DFT results

Crystal & Symmetry & experiment & Functional & Remark & net magnetization [Bohr magnetons per atom] \\
\hline
AgAlSi$_{3}$O$_{8}$ & P$\bar{1}$ & - & r2SCAN & - & 0.00 \\
TlY3N2 & P63/mmc & - & HSE06 & - & 0.00 \\
Ti$_{4}$VAl$_{2}$CN$_{2}$ & R3m & - & r2SCAN & - & 0.00 \\
SrAu$_{2}$Ge$_{2}$ & I4/mmm & - & r2SCAN & - & 0.00 \\
NdCr2Si2C & P4/mmm & saturation moment per atom = 0.31 μB (CeMg2Si2 type, 2 K, polycrystal average, not easy-axis value, magnetization) & r2SCAN & 4f moments left out & 0.00 \\
CrBe8Ge3Si4P16 & I-4 & - & r2SCAN & the magnetic order is undecided & 0.06 \\
C15 CaPt$_{2}$ & Fd$\bar{3}$m & - & PBEsol & - & 0.00 \\
Sc$_{3}$Se$_{2}$S$_{2}$ & Cmmm & - & r2SCAN & - & 0.00 \\
Hf3ZrN & Pmn21 & - & r2SCAN & - & 0.00 \\
tetragonal silver indium diselenide & - & - & r2SCAN & - & 0.00 \\
AuTi$_{7}$(CO$_{3}$)$_{16}$ & P$\bar{1}$ & - & r2SCAN & the magnetic order is undecided & 0.01 \\
CaMg$_{7}$Ni$_{16}$O$_{32}$ & I$\bar{4}$2m & - & r2SCAN+U & - & 0.29 \\
Cr$_{7}$(PO$_{4}$)$_{6}$ & P$\bar{1}$ & - & r2SCANh & - & 0.00 \\
Y2Hf2N3 & C2/m & - & PBEsol & - & 0.00 \\
AgGaTeS & Cc & - & HSE06 & - & 0.00 \\
DyTaO$_{4}$ (dysprosium orthotantalate) & C2/c & - & r2SCAN & 4f moments left out & 0.00 \\
Rb$_{2}$Hg$_{3}$Br$_{8}$ & C2/m & - & r2SCAN+rVV10 & - & 0.00 \\
LaZrPd$_{6}$ & P4/mmm & - & r2SCAN & - & 0.00 \\
ordered Sr$_{0.125}$Ca$_{0.875}$ZnO$_{2}$ & Cm & - & r2SCANh & - & 0.00 \\
TmGaS$_{3}$ & Ama2 & - & r2SCAN+rVV10 & 4f moments left out & 0.00 \\
ordered Ir$_{2}$In$_{0.9375}$Al$_{0.0625}$B$_{2}$ & C2/m & - & r2SCAN & - & 0.00 \\
tangeite (CaCuVO$_{4}$(OH)) & - & - & r2SCAN & the magnetic order is undecided & 0.11 \\
Ti$_{4}$Rh$_{4}$InSb$_{3}$ & P$\bar{4}$3m & - & r2SCAN & - & 0.16 \\
W$_{2}$FeB$_{2}$ & Immm & - & r2SCAN & the magnetic order is undecided & 0.00 \\
FePdSb6 & Pn-3 & - & r2SCAN+rVV10 & - & 0.00 \\
Pt$_{5}$ZnP & P4/mmm & - & r2SCAN & - & 0.00 \\
Ba2SeO5 & I4mm & - & HSE06 & - & 0.00 \\
Ag$_{13}$Zn$_{2}$ & P$\bar{1}$ & - & r2SCAN+rVV10 & - & 0.00 \\
InAlO$_{3}$ & P6$_{3}$/mmc & - & r2SCAN & - & 0.00 \\
Be$_{8}$Sn$_{7}$CAs$_{12}$P$_{4}$ & P1 & - & r2SCANh & - & 0.00 \\
ScIrO$_{3}$ & Pnma & - & r2SCAN & - & 0.00 \\
PtIn$_{16}$Nb$_{15}$O$_{48}$ & R3 & - & r2SCAN+rVV10 & - & 0.00 \\